Calculated properties

Task: estimate the r2SCAN+rVV10 result for an isolated slab with 7 metal-atom layers built from bulk P42/nmc Hf0.5Zr0.5O2 in the (112) orientation (hkl relative to a 3.6 Å × 3.6 Å × 5.2 Å cell, alternating Hf and Zr cation planes, unpassivated) (remark: not checked against measurements; it may have no barrier to the lower form; only metastable).
Answer: ECN of cation layer 7 from the higher-vacuum-level face 5.2